Ag2InGaGeO6 (C2) was studied in TASK, where its electron band mass equals 0.40 m₀.

LiAgHgSnS₃Te (P1, No. 1) was studied in DFT (LDA) (remark: doubtful: the gap is so narrow that the bands may be inverted), where its electron band mass equals 0.08 m₀.

Within DFT (r2SCAN), Li4ZrTiO6 (C2) is found to have an electron band mass of 1.10 m₀.

A nanosheet of HfTiSnS₆ (Cm, No. 8) (1 monolayer) was studied in r²SCAN+D3(BJ), where its electron band mass equals 0.60 m₀.